The (110) surface of K2ZnO2 [I4/mmm] was studied in r2SCAN (remark: on (110), C next to K and Zn, H to K, O and Zn), where its barrier to splitting gaseous CH4 in r2SCAN equals 1.28 eV, its barrier to splitting adsorbed CH4 in r2SCAN equals 1.39 eV and its transition-state energy for splitting CH4 in r2SCAN equals 1.28 eV.

Within r2SCAN, the (010) surface of orthorhombic Sr2Ge [Pnma] (remark: on (010), C next to Sr, H to Ge and Sr) is found to have a barrier to splitting gaseous CH4 in r2SCAN of 0.90 eV, a barrier to splitting adsorbed CH4 in r2SCAN of 1.04 eV, a transition-state energy for splitting CH4 in r2SCAN of 0.90 eV and an energy of CH4's fragments side by side in r2SCAN of -0.58 eV.

the ZnBe₂Ir₂ (110) surface [I4/mmm] was studied in r2SCAN (remark: on (110), next to Ir), where its barrier to splitting gaseous CH4 in r2SCAN equals 0.44 eV, its barrier to splitting adsorbed CH4 in r2SCAN equals 0.54 eV and its transition-state energy for splitting CH4 in r2SCAN equals 0.44 eV.

The (010) surface of Ni2GaSb [Cmcm] was studied in r2SCAN (remark: on the Ga side of (010), next to Ni), where its barrier to splitting gaseous CH4 in r2SCAN equals 1.03 eV, its transition-state energy for splitting CH4 in r2SCAN equals 1.03 eV and its energy of CH4's fragments side by side in r2SCAN equals 0.78 eV.

The (2-1-12) surface of La8(CN2)3N6 [P-31m] was studied in r2SCAN (remark: on (2−1−12), C next to La, H to La and N), where its barrier to splitting gaseous CH4 in r2SCAN equals 0.54 eV, its barrier to splitting adsorbed CH4 in r2SCAN equals 0.70 eV and its transition-state energy for splitting CH4 in r2SCAN equals 0.54 eV.

the GaIr₂As (101) surface [Pmn2₁] was studied in r2SCAN (remark: on the As side of (101), next to Ir), where its barrier to splitting gaseous CH4 in r2SCAN equals 0.85 eV, its transition-state energy for splitting CH4 in r2SCAN equals 0.85 eV and its energy of CH4's fragments side by side in r2SCAN equals 0.59 eV.

Within r2SCAN, the Pd₃Te₂ (101̄1) surface [R32] (remark: on (10−11), next to Pd) is found to have a barrier to splitting gaseous CH4 in r2SCAN of 1.7 eV, a barrier to splitting adsorbed CH4 in r2SCAN of 1.78 eV, a transition-state energy for splitting CH4 in r2SCAN of 1.70 eV and an energy of CH4's fragments side by side in r2SCAN of 1.46 eV.

Within r2SCAN, the Ir₃Sb₂Te₆ (101̄1) surface [R3̄] (remark: on the SbTe side of (10−11), next to Ir) is found to have a barrier to splitting gaseous CH4 in r2SCAN of 0.89 eV, a barrier to splitting adsorbed CH4 in r2SCAN of 0.95 eV, a transition-state energy for splitting CH4 in r2SCAN of 0.89 eV and an energy of CH4's fragments side by side in r2SCAN of 0.86 eV.

Within r2SCAN, the Rh₂ThAs (201) surface [Pnma] (remark: on (201), next to Rh) is found to have a barrier to splitting gaseous CH4 in r2SCAN of 0.70 eV, a barrier to splitting adsorbed CH4 in r2SCAN of 0.92 eV, a transition-state energy for splitting CH4 in r2SCAN of 0.70 eV and an energy of CH4's fragments side by side in r2SCAN of 0.24 eV.

A (130)-oriented surface of calcium scandate (CaSc₂O₄) [Cmcm] was studied in r2SCAN (remark: on (130), C next to Sc, H to O and Sc), where its barrier to splitting gaseous CH4 in r2SCAN equals 0.99 eV, its barrier to splitting adsorbed CH4 in r2SCAN equals 1.13 eV and its transition-state energy for splitting CH4 in r2SCAN equals 0.99 eV.

Within r2SCAN, the In₆Pd₇IrMgLi₉ (102̄) surface [P2] (remark: on the Li3MgIrPd4In3 side of (10−2), next to Ir) is found to have a barrier to splitting gaseous CH4 in r2SCAN of 0.65 eV, a barrier to splitting adsorbed CH4 in r2SCAN of 0.76 eV, a transition-state energy for splitting CH4 in r2SCAN of 0.65 eV and an energy of CH4's fragments side by side in r2SCAN of -0.03 eV.

the Ru₃Sc₅ (0001) surface [P6₃/mcm] was studied in r2SCAN (remark: on (0001), C next to Ru and Sc, H to Ru), where its barrier to splitting gaseous CH4 in r2SCAN equals 0.28 eV, its barrier to splitting adsorbed CH4 in r2SCAN equals 0.52 eV and its transition-state energy for splitting CH4 in r2SCAN equals 0.28 eV.